LAK on r2SCAN geometries predicts that an In atom (neighbours O at 2.10, 2.12, 2.15, 2.16, 2.23 and 2.56 Å; nearest metal Ga at 3.09 Å; 2.56 Å from the defect) at interstitial H (charge +1; as a hydroxyl; nearest metals Zn at 2.5 Å, In at 2.6 Å, Zn at 2.6 Å, In at 2.8 Å and In at 3.0 Å) in amorphous InGaZnO4 of low density (4.75 g/cm³) (remark: such values missed their lab check, which had only other elements; a learned potential made the glass) has a quadrupole coupling C_Q of ¹¹⁵In of -187 MHz and a field-gradient asymmetry η of 0.38.